| formula | symmetry | theory | result |
|---|---|---|---|
| HfTaIr2 | P4/mmm | r²SCAN | volume 16.5 Å³ per atom |
| PaH2Te | Pmmn, orthorhombic | r²SCAN | net moment 0.25 μB per atom |
| LuCuS2 | P3m1, trigonal | r²SCAN | bulk modulus 84 GPa |
| YPd2Zn5 | Immm, orthorhombic | r²SCAN | mean Bader basin volume (Y) 16.4 Å³; mean Bader basin volume (Pd) 21.2 Å³; mean Bader basin volume (Zn) 15.3 Å³ |